DFT results

Compound  Space group  System  Functional  Remark  Result
ZrIr2Zn  P4/mmm  -  PBEsol  -  mean density of states in a window of roughly ±0.2 eV centred on E_F 0.224 states/eV per atom; ⟨v_F⟩ 5.766 10⁵ m/s
Zr2CdZn6  P6/mmm  -  r2SCAN  -  V/N 17 A^3/atom
LaPdSi  P-6m2  -  r2SCAN  -  crystal density 6.709 g/cm^3; mean distance to the closest neighbouring atom 2.722 Å; length of lattice vector a 4.236 Å; lattice parameter c 4.355 Å; avg. NN distance at the Si site (3 neighbors) 2.445 Å
Tl2CuAgS2  P-4m2  -  WC  doubtful: it includes the strain energy of another functional's geometry  excess enthalpy over a mechanical mixture of P4/nmm TlCuS and P4/nmm TlAgS 42.43 meV atom⁻¹
Be2CdZnS4  P3m1  -  HSE06  doubtful: it includes the strain energy of another functional's geometry  heat of formation -0.9 eV/atom
HgInPTe  R3m  ε_biax = +3% in the (10-10) plane, all other strains zero  PET-MAD-S 1.6 (machine-learned potential)  -  lowest optical-branch frequency at the BZ center (negative for an imaginary mode) 36.85 cm⁻¹
Ti2VC  P63/mmc  -  PET-OMat-S (machine-learned potential)  without LO-TO splitting  maximum zone-center phonon frequency (no LO-TO splitting) 628 cm⁻¹
Mn3Cu  Pm-3m  on the lattice of Mn3Pt  optB88-vdW  -  mean density of states in a window of roughly ±0.2 eV centred on E_F 1.790 states/eV per atom; ⟨v_F⟩ 1.978 10⁵ m/s; spin polarization near the Fermi level 55.21 %; highest spin moment of any atom 0.726 μB
ZrCu2Ge  P63/mmc  -  PBEsol  -  B_0 147 GPa
YMnCo4  F-43m  -  LDA+U+SOC  -  mean density of states in a window of roughly ±0.2 eV centred on E_F 1.375 states/eV per atom; highest spin moment of any atom 3.463 μB; magnitude of the largest atomic orbital magnetic moment 0.092 μB
Y2ZrIn2  Immm  -  PBEsol  -  B_0 69 GPa
ScAuTe2  R-3m  -  HSE06  -  heat of formation -0.9 eV/atom
CuGaAl  F-43m  -  PBEsol  -  lowest optical-branch frequency at the BZ center (negative for an imaginary mode) 190.9 cm⁻¹; total EPC strength λ 0.318; 300 K electron mean free path 19.95 nm
MoCo4Al3  P4/mmm  -  PBEsol  -  B_0 205 GPa
PtCoO2 delafossite  -  at 15 GPa  PBEsol  -  V/N 10 A^3/atom
SiCl3Br  Pmn21  -  rVV10  -  V/N 29 A^3/atom
Ag2CuSiS4  I-4  -  r²SCAN+SOC  -  heat of formation -0.4 eV/atom
Ga8N5P3  P3m1  -  PBEsol  -  B_0 125 GPa
LaIr2Zn2B  P4/mmm  -  LAK  -  V/N 17 A^3/atom
HfCuPtPd  Pmmm  -  r2SCAN  -  bulk resistivity at room temperature 36 uOhm cm
Rb2HfI6  R-3  -  PET-OMat-S+D3(BJ) (machine-learned potential)  without LO-TO splitting  maximum zone-center phonon frequency (no LO-TO splitting) 150 cm⁻¹
Co2HfSi2  I4/mmm  -  HSE12s  -  lowest optical-branch frequency at the BZ center (negative for an imaginary mode) 141.9 cm⁻¹
Er2PdAg  P4/mmm  -  MS1  -  V/N 22 A^3/atom
Ba2SrCaS4  P2/m  -  PBEsol  -  V/N 28 A^3/atom